Computed values

Compound & Space group & Method & Remark & net magnetization [μB per atom] \\
\hline
tetragonal Y$_{5}$Pd$_{2}$Bi & I4/mcm, #140 & r²SCAN+rVV10 & - & 0.00 \\
Tl5Tm2Bi3Te10 & P2/m & r²SCAN+rVV10 & 4f moments left out & 0.00 \\
cubic Cr$_{3}$Co$_{2}$GeN & Fd$\bar{3}$m, #227 & LDA & the magnetic order is undecided & 0.00 \\
MnFeGaS4 & I-4 & HSE06 & - & 0.00 \\
trigonal Li$_{2}$VO$_{2}$ & P$\bar{3}$m1, #164 & r²SCAN+rVV10 & - & 0.00 \\
cubic LiMnCo$_{2}$ & Fm$\bar{3}$m, #225 & r²SCAN+rVV10 & - & 0.00 \\
rhombohedral MgB$_{2}$N$_{2}$ & R$\bar{3}$m, #166 & HSE06 & - & 0.00 \\
Mg3(BO3)F3 & P63/m & GGA-PBE & - & 0.00 \\